Q: What does DFT (LDA) give for LiRhS2 (P-3m1)?
A: The elastic Debye temperature θD is 407.1 K.